DFT results

PBE0-D3(BJ)//ωB97X-D3(BJ) gives gaseous PtHF5 (remark: the singlet is spin-contaminated, so the true gap may be twice this; a species has a lower, rearranged form; strong spin-orbit coupling is left out) a singlet–triplet energy difference (singlet minus triplet) of 31.5 kJ/mol.

r2SCAN-D4//ωB97X-D3(BJ) predicts that gaseous Mo(SiH3)Cl3 (remark: the singlet is spin-contaminated, so the true gap may be twice this) has a singlet–triplet energy difference (singlet minus triplet) of 38.7 kJ/mol.

r2SCAN-D4//ωB97X-D3(BJ) gives gaseous IrCp (remark: the singlet is spin-contaminated, so the true gap may be twice this; strong spin-orbit coupling is left out) a singlet–triplet energy difference (singlet minus triplet) of 35.9 kJ/mol.

r2SCAN-D4//ωB97X-D3(BJ) gives gaseous Mo(CH3)Cl3 (remark: the singlet is spin-contaminated, so the true gap may be twice this) a singlet–triplet energy difference (singlet minus triplet) of 45.0 kJ/mol.

r2SCAN-D4//ωB97X-D3(BJ) gives gaseous MoHI3 (remark: the singlet is spin-contaminated, so the true gap may be twice this) a singlet–triplet energy difference (singlet minus triplet) of 41.6 kJ/mol.

r2SCAN-D4//ωB97X-D3(BJ) predicts that gaseous CuH(CH3)Cl (remark: the singlet is spin-contaminated, so the true gap may be twice this; a species has a lower, rearranged form) has a singlet–triplet energy difference (singlet minus triplet) of 17.1 kJ/mol.

ωB97M-V//ωB97X-D3(BJ) gives gaseous Mo(OH)2F2 (remark: the singlet is spin-contaminated, so the true gap may be twice this) a singlet–triplet energy difference (singlet minus triplet) of 34.4 kJ/mol.

PBE0-D3(BJ)//ωB97X-D3(BJ) predicts that gaseous MoOF2 (remark: the singlet is spin-contaminated, so the true gap may be twice this) has a singlet–triplet energy difference (singlet minus triplet) of 28.3 kJ/mol.

ωB97M-V//PBE0-D3(BJ) gives gaseous Ru(thd)2 (thd: 2,2,6,6-tetramethyl-3,5-heptanedionato) a singlet-state energy minus triplet-state energy of 53.3 kJ/mol.

PBE0-D3(BJ)//ωB97X-D3(BJ) predicts that gaseous Ni(acac)Cl (acac: acetylacetonate) (remark: the singlet is spin-contaminated, so the true gap may be twice this) has a singlet–triplet energy difference (singlet minus triplet) of 38.5 kJ/mol.

PBE0-D3(BJ)//ωB97X-V gives gaseous Mo(acac)2(OH)2 (acac: acetylacetonate) (remark: the singlet is spin-contaminated, so the true gap may be twice this) a singlet–triplet energy difference (singlet minus triplet) of 36.1 kJ/mol.

r2SCAN-D4//ωB97X-D3(BJ) gives gaseous MoHBr3 (remark: the singlet is spin-contaminated, so the true gap may be twice this) a singlet–triplet energy difference (singlet minus triplet) of 42.3 kJ/mol.

PW6B95-D3(BJ)//ωB97X-D3(BJ) predicts that gaseous Co(OSi(OH)3)(CO)2 has a singlet–triplet energy difference (singlet minus triplet) of 32.4 kJ/mol.

ωB97M-V//PBE0-D3(BJ) predicts that gaseous Co(acac)(C2H4)2 (acac: acetylacetonato) (remark: a ground state's spin is unsure) has a singlet-state energy minus triplet-state energy of 40.5 kJ/mol.

ωB97M-V//PBE0-D3(BJ) gives gaseous MoH(NMe2)3 (remark: a ground state's spin is unsure) a singlet-state energy minus triplet-state energy of 0.7 kJ/mol.

r2SCAN-D4//ωB97X-D3(BJ) predicts that gaseous RhOCl(CO) (remark: the singlet is spin-contaminated, so the true gap may be twice this) has a singlet–triplet energy difference (singlet minus triplet) of 24.6 kJ/mol.

PBE0-D3(BJ)//ωB97X-D3(BJ) gives gaseous Mo(SiH3O)2F2 a singlet–triplet energy difference (singlet minus triplet) of 42.7 kJ/mol.

r2SCAN-D4//PBE0-D3(BJ) predicts that gaseous Ru(hfac)2 (hfac: hexafluoroacetylacetonato) has a singlet-state energy minus triplet-state energy of 56.2 kJ/mol.

ωB97M-V//ωB97X-D3(BJ) predicts that gaseous MoHCl3 (remark: the singlet is spin-contaminated, so the true gap may be twice this) has a singlet–triplet energy difference (singlet minus triplet) of 38.6 kJ/mol.

PBE0-D3(BJ)//ωB97X-D3(BJ) predicts that gaseous RhHCl2 has a singlet–triplet energy difference (singlet minus triplet) of 18.5 kJ/mol.

PW6B95-D3(BJ)//ωB97X-D3(BJ) predicts that gaseous MoOCl2 (remark: the singlet is spin-contaminated, so the true gap may be twice this) has a singlet–triplet energy difference (singlet minus triplet) of 25.4 kJ/mol.

PW6B95-D3(BJ)//ωB97X-V gives gaseous Ru(PhEt) (PhEt: ethylbenzene) (remark: the singlet is spin-contaminated, so the true gap may be twice this) a singlet–triplet energy difference (singlet minus triplet) of 30.1 kJ/mol.

PBE0-D3(BJ)//ωB97X-D3(BJ) gives gaseous Mo(SiH3)Br3 (remark: the singlet is spin-contaminated, so the true gap may be twice this) a singlet–triplet energy difference (singlet minus triplet) of 35.3 kJ/mol.

PW6B95-D3(BJ)//ωB97X-D3(BJ) predicts that gaseous Mo(SiHCl2)Cl3 (remark: the singlet is spin-contaminated, so the true gap may be twice this) has a singlet–triplet energy difference (singlet minus triplet) of 32.6 kJ/mol.